Calculated properties

## NiTaB (Pmmn, no. 59)
r2SCAN+DMFT at 600 K with a fixed double counting, paramagnetic results
gap in the paramagnetic DMFT spectral function: 0.0 eV
DMFT mass enhancement: 1.11
γ$_{DMFT}$ per f.u.: 2.6 mJ/(mol K²)
largest equal-time local moment along one axis in DMFT: 1.06 μB
largest long-lived local moment along one axis in paramagnetic DMFT: 0.04 μB